Q: What does r2SCAN give for As6Ru7Sc4 in Im-3m?
A: The Ru–As nearest-neighbor distance is 2.53 Å and the Sc–Ru nearest-neighbor distance is 2.86 Å.

Q: What does r2SCAN give for Ag6Au3Pd2 in P-1?
A: The shortest Ag–Ag bond length is 2.85 Å, the Pd–Ag nearest-neighbor distance is 2.85 Å, the Pd–Au nearest-neighbor distance is 2.85 Å and the Ag–Au nearest-neighbor distance is 2.86 Å.

Task: estimate the r2SCAN result for U4FeGa12 in Im-3m.
Answer: Fe–Ga nearest-neighbor distance 2.45 Å, shortest Ga–Ga bond length 2.83 Å and U–Ga nearest-neighbor distance 3.03 Å

Task: estimate the r2SCAN result for LaNi in Pnma.
Answer: shortest Ni–Ni bond length 2.61 Å and La–Ni nearest-neighbor distance 2.89 Å

Task: estimate the r2SCAN result for lanthanum magnesium titanate (La2MgTiO6) in R-3.
Answer: Ti–O nearest-neighbor distance 1.96 Å, Mg–O nearest-neighbor distance 2.05 Å and La–O nearest-neighbor distance 2.40 Å

Q: What does r2SCAN give for AsCu2Se2Te in Cmc21?
A: The Cu–Se nearest-neighbor distance is 2.38 Å, the As–Se nearest-neighbor distance is 2.47 Å and the Cu–Te nearest-neighbor distance is 2.55 Å.

Task: estimate the r2SCAN result for MgNi6Zr5 in Immm.
Answer: Zr–Ni nearest-neighbor distance 2.64 Å and Mg–Ni nearest-neighbor distance 2.90 Å

Q: What does r²SCAN+rVV10 give for Ca3AsP in C2/c?
A: The Ca–P nearest-neighbor distance is 2.80 Å and the Ca–As nearest-neighbor distance is 2.87 Å.